{"compound": "rock-salt PbSe", "space_group": "Fm-3m", "system": "N on Se's site", "method": "HSE06 + a hydrogenic model with r2SCAN's band mass", "remark": "spin-orbit coupling matters here, and is left out; this method missed its lab check", "E(0/-) - E_VBM [eV]": 0.00, "E_CBM - E(0/-) [eV]": 0.72}
{"compound": "rhombohedral LaAlO3", "space_group": "R-3c", "system": "Cu on Al's site, net spin 0 μB at charge +2 and 1 μB at charge +1", "method": "HSE06", "remark": "the spin is unsure", "E(2+/+) - E_VBM [eV]": 0.15, "E_CBM - E(2+/+) [eV]": 5.32}
{"compound": "MgAl2O4 spinel", "space_group": "Fd-3m", "system": "Sb on Al's site", "method": "DD-RSH-CAM", "remark": "a charge may not be stable; the host's gap may be too wide", "E(2-/3-) - E_VBM [eV]": 8.16, "E_CBM - E(2-/3-) [eV]": 1.07, "E(3-/4-) - E_VBM [eV]": 8.28, "E_CBM - E(3-/4-) [eV]": 0.96}
{"compound": "one extra Rh atom in carbon-doped silicon oxide (SiCOH) with a 1:3 methyl-to-Si ratio", "system": "average of the lowest-energy sites of the cells", "method": "r²SCAN", "remark": "not checked against measurements; the glass is a bond-switching model", "E(2+/+) - E_VBM [eV]": 0.46, "E(+/0) - E_VBM [eV]": 2.55, "E(0/-) - E_VBM [eV]": 4.72}
{"compound": "3C-gallium phosphide", "system": "tantalum substituting for gallium, overall spin moment 0 μB when the defect charge is +2, 1 μB when it is +1", "method": "DD-r2SCAN", "E(2+/+) - E_VBM [eV]": 0.32, "E_CBM - E(2+/+) [eV]": 2.03}
{"compound": "HfZrO4 (HZO)", "space_group": "Pc", "system": "oxygen vacancy complexed with hydrogen at an interstitial site, O site, CN = 1 Hf + 2 Zr, ⟨d⟩ = 2.11 Å, M = 1 μB (q = -2) and 0 μB (q = -3)", "method": "HSE06", "remark": "the host itself traps this carrier about as well", "E(2-/3-) - E_VBM [eV]": 5.40, "E_CBM - E(2-/3-) [eV]": 0.22}
{"compound": "rhombohedral yttrium oxyfluoride", "system": "rhenium substituting for yttrium", "method": "G0W0 from r2SCAN + r2SCAN relaxation energies", "remark": "spin-orbit coupling matters here, and is left out; less sure for a partly filled d or f shell; an unsure finite-size correction; the carriers may be the host's own; a charge may not be stable; the host's gap may be too narrow; not converged with the cell's size; not checked against measurements", "E(4+/3+) - E_VBM [eV]": 1.14}
{"compound": "α-aluminum oxide", "space_group": "R-3c", "system": "nitrogen substituting for oxygen complexed with zinc substituting for aluminum, energetically preferred configuration in each charge state", "method": "r²SCAN", "remark": "the pair may not be bound; its two charges lie on unlike sites or axes; not checked against measurements", "E(-/2-) - E_VBM [eV]": 3.07, "dε(-1/-2)/dP, referenced to the VBM [meV/GPa]": 16, "pressure coefficient of the (-1/-2) transition level relative to the conduction band, as depth below the CBM [meV/GPa]": 34}
{"compound": "baddeleyite (zirconium dioxide)", "system": "yttrium substituting for zirconium, overall spin moment 1 μB when the defect charge is 0, 0 μB when it is -1", "method": "DD-r2SCAN", "remark": "the same atoms are lower as another defect; the host itself traps this carrier about as well", "E(0/-) - E_VBM [eV]": 0.93, "E_CBM - E(0/-) [eV]": 5.08}
{"compound": "substitutional Mn on the Mo site with an adjacent H adatom in freestanding single-layer 2H-MoSe2", "method": "r2SCAN+rVV10", "remark": "such values missed their lab check", "E(-/2-) - E_VBM [eV]": 2.27, "E_CBM - E(-/2-) [eV]": -0.70, "ε(-1/-2) − E_vac [eV]": -3.31}
{"compound": "zinc-blende GeSi", "system": "silicon vacancy complexed with hydrogen at an interstitial site, ordered compound, not a random alloy, M_tot(q = -1) = 2 μB, M_tot(q = -2) = 1 μB", "method": "DD-r2SCAN", "remark": "the spin is unsure", "E(-/2-) - E_VBM [eV]": 0.86, "E_CBM - E(-/2-) [eV]": 0.24}
{"compound": "bixbyite indium(III) oxide", "space_group": "Ia-3", "system": "zinc substituting for indium complexed with an indium vacancy, at In sites with 6 O neighbors (average 2.18 Å) and 6 O neighbors (average 2.19 Å), spin moment 3 μB in the +1 charge state and 2 μB in the 0 charge state", "method": "HSE06", "remark": "the same atoms are lower as another defect; the spin is unsure", "E(+/0) - E_VBM [eV]": 0.77, "E_CBM - E(+/0) [eV]": 1.84}
{"compound": "MgSe2Zn", "space_group": "P-4m2", "system": "strontium substituting for magnesium, alloy with ordered site occupancies", "method": "r2SCAN+rVV10 with HSE06 band edges + a polaron self-interaction correction", "remark": "the host's gap may be too narrow", "E(+/0) - E_VBM [eV]": 0.19, "E_CBM - E(+/0) [eV]": 2.76}
{"compound": "corundum-type gallium(III) oxide", "system": "calcium substituting for gallium", "method": "DD-RSH-CAM", "remark": "the host's gap may be too wide; this method missed its lab check", "E(+/-) - E_VBM [eV]": 1.81, "E_CBM - E(+/-) [eV]": 4.08}
{"compound": "zinc-blende aluminum phosphide", "system": "tellurium substituting for phosphorus", "method": "HSE06 + a hydrogenic model with r2SCAN's band mass", "remark": "this method missed its lab check", "E(+/0) - E_VBM [eV]": 2.23, "E_CBM - E(+/0) [eV]": 0.05}
{"compound": "cubic diamond (carbon)", "system": "silicon on a lattice site complexed with hydrogen at an interstitial site, total magnetization (μB): 1 for q = 0, 0 for q = -1, metastable minimum for q = -1", "method": "HSE06", "remark": "the pair isn't bound at some charges", "E(0/-) - E_VBM [eV]": 3.80, "E_CBM - E(0/-) [eV]": 1.50}